formula	symmetry	case	theory	remark	lowest principal value of the saddle's elastic dipole less the ground state's orientation average (positive if it expands the crystal) [eV]	middle principal value of the saddle's elastic dipole less the ground state's orientation average (positive if it expands the crystal) [eV]	highest principal value of the saddle's elastic dipole less the ground state's orientation average (positive if it expands the crystal) [eV]
4H-silicon carbide	-	migration of the copper interstitial, path: the lowest for long-range travel, charge +1	DFT (PBEsol)	a rival form or path lies close; not checked against measurements	-2.8	4.4	5.7
monoclinic HfO2	P21/c	W migration by the interstitial mechanism, path: the lowest for long-range travel along one line, charge +2	r2SCAN meta-GGA	a change of spin could lower the barrier; a rival form or path lies close; a doubtful electronic state; not checked against measurements	0.6	10.5	15.9
silicon	-	migration of the bromine interstitial, path: the lowest for long-range travel, charge +1	DFT (PBEsol)	a change of spin could lower the barrier; a rival form or path lies close; the same calculation in r2SCAN missed its lab check	-4.0	1.8	7.0